rev-vdW-DF2 run on Ir(hfac)(CO)₂(ads) → Ir(hfac)(CO)(ads) + CO(ads) on Ir(211) bearing 2.2 Si atoms per square nanometre, 1.82 nm² cell, hfac: hexafluoroacetylacetonate (remark: this method missed its lab check on clean surfaces' barriers) finished: activation barrier relative to the adsorbed reactant = 0.06 eV, apparent activation energy relative to the gas-phase reactant = -3.36 eV
rev-vdW-DF2 run on the reaction AlHI2* → AlHI* + I* on Al-terminated NiAl(100) (remark: this method missed its lab check; the saddle has no imaginary mode on a rigid slab; an earlier saddle may be higher) finished: activation barrier relative to the adsorbed reactant = 0.00 eV, apparent activation energy relative to the gas-phase reactant = -2.92 eV
RPBE//rev-vdW-DF2 run on reaction Ru(chd)(CO)3* → Ru(CO)3* + chd* on Ru(10-15) precovered with 5.9 CO per nm², 1.69 nm² cell, chd: 1,3-cyclohexadiene (remark: the barrier may be far too high, as the path may not begin at the reactant's lowest pose; DFT didn't follow the whole path) finished: activation barrier relative to the adsorbed reactant = 2.07 eV
r²SCAN+rVV10//rev-vdW-DF2 run on reaction Al(C2H5)2(hfac)* → Al(C2H5)2* + hfac* on Al/Cu-terminated θ-CuAl2(101), hfac: hexafluoroacetylacetonate (remark: the same calculation in rev-vdW-DF2 missed its lab check; the path may rise further; only an estimate, as no saddle converged) finished: activation barrier relative to the adsorbed reactant = 0.99 eV, apparent activation energy relative to the gas-phase reactant = -1.10 eV
rev-vdW-DF2 run on SiH₂I₂(ad) → SiH₂I(ad) + I(ad) on Co/Si-terminated CoSi(100) precovered with 13.7 × 10¹⁴ Si atoms/cm², 1.17 nm² cell (remark: this method missed its lab check on clean surfaces' barriers) finished: activation barrier relative to the adsorbed reactant = 0.28 eV, reverse activation barrier from the separately adsorbed products = 1.48 eV, apparent activation energy relative to the gas-phase reactant = -0.34 eV
optB88-vdW//rev-vdW-DF2 run on reaction AlH3(N(CH3)3)* → AlH2(N(CH3)3)* + H* on Al-terminated Al3Ti(110) precovered with 7.1 CH3 per nm², 1.4 nm² cell (remark: the same calculation in rev-vdW-DF2 missed its lab check on clean surfaces' barriers; an adsorbed state may be short-lived; the layer has a lower arrangement that the search missed; the layer rearranges into a higher form than its reference, and a lower one may exist; the search may have missed a lower arrangement of the layer; the layer is metastable) finished: activation barrier relative to the adsorbed reactant = 0.36 eV
RPBE//rev-vdW-DF2 run on NH₂NH* → NH₂* + NH* on Ni(111) finished: activation barrier relative to the adsorbed reactant = 0.66 eV
r²SCAN+rVV10//rev-vdW-DF2 run on the reaction Al(N(CH3)2)2(iPr-amd)* → Al(N(CH3)2)(iPr-amd)* + N(CH3)2* on Al/Cu-terminated η2-CuAl(001) (axes b < c < a), iPr-amd: N,N'-diisopropylacetamidinate (remark: the same calculation in rev-vdW-DF2 missed its lab check) finished: activation barrier relative to the adsorbed reactant = 0.52 eV, apparent activation energy relative to the gas-phase reactant = -2.33 eV